According to r2SCAN+rVV10, a single Pd adatom at a B step (with a triangular microfacet) of Ag(111) (remark: this method missed its lab check on metal adatoms) has an atomic adsorption energy at the ascending step edge, relative to the free atom (negative if bound) of -3.901 eV.